With PBEsol+D3, we obtain for a free-standing 2D crystal of In3Se2S (Cm, No. 8) (1 layer) (remark: doubtful) a directionally averaged hole effective mass (harmonic mean) of 4.195 mₑ.
With DFT-PBE, we obtain for a (100)-oriented surface of In3P2Sb (I-4m2, No. 119) (8.8 Å film) a computed E_gap of 0.62 eV.